compound; case; theory; remark; result
clean (110)-oriented RuAl surface; "surface Ru atom (bonded to H, 6 Al and 4 Ru; 0.1 Å above the adsorbate-free surface's top heavy atom; one of 2 alike) beside intact adsorbed SiMe3(NHSiMe3), θ = 1.00 nm⁻²"; r²SCAN+rVV10; at best metastable, as a reacted form is lower; "interatomic distance between bonded Ru and H atoms 2.05 Å; min. Ru-Al bond distance 2.57 Å; longest Ru–Al bond length 2.60 Å; lower end of the Ru–Ru bond-length range 2.98 Å; longest Ru–Ru bond length 3.01 Å"
clean Ru(0001) surface; "surface Ru atom (bonded to H and 9 Ru; level with the adsorbate-free surface's top heavy atom) beside reacted Ta(NMe2)5 (split into C8H24N4Ta (on Ru) and C2H6N (on Ru)), θ = 0.99 nm⁻²"; r²SCAN+rVV10; other products may be lower; "interatomic distance between bonded Ru and H atoms 1.97 Å; lower end of the Ru–Ru bond-length range 2.56 Å; longest Ru–Ru bond length 2.74 Å"